Calculated properties

## saddle point for the gas-phase AlH(CH3)2 + PH3 → Al(CH3)2(PH2) + H2 protonolysis reaction, reaction path with spin multiplicity 1
ωB97X-D3(BJ) results
r(Al–H) for the bond being broken: 1.72 Å
bond order (Mayer) of the Al–H bond undergoing cleavage: 0.54
r(H–P) for the bond being broken: 1.77 Å
bond order (Mayer) of the H–P bond undergoing cleavage: 0.41
Al-P distance (forming bond): 2.49 Å
Mayer bond order of the incipient Al···P bond: 0.59